Computed values

Compound	Case	Method	Remark	Core-level Zn 2p binding-energy shift (relative to its element's mean in the defect-free film) [eV]
amorphous InZnO_x (In/Zn = 1/5)	Zn atom (neighbours O at 1.94, 2.01 and 2.04 Å; H at 1.66 Å; nearest metal Zn at 2.73 Å; 1.66 Å from the defect) at an O vacancy holding two H (charge 0; as two H on metals; the missing O was bonded to 4 Zn; nearest metals Zn at 1.9 Å, Zn at 1.9 Å, Zn at 2.3 Å, Zn at 2.4 Å and Zn at 3.1 Å)	r2SCAN ΔSCF	not checked against measurements; a learned potential made the glass	0.43